First-principles data

Pb₄CuS₂O₁₄H₆ [P-1] by r2SCAN+U => modulus of the sulfur nuclear quadrupole coupling e²Qq/h 1.20 MHz, highest zero-field quadrupole resonance frequency of the S nuclei 0.667 MHz